Computed values

[PBE] TiFePtNi (Pmmm), on the lattice of MnFePtNi: density of states within about 0.2 eV of the Fermi energy = 0.536 states/eV per atom, mean Fermi velocity ⟨v_F⟩ = 2.953 10⁵ m/s, near-E_F spin polarization = -87.74 %, maximum site-projected spin moment = 2.242 μB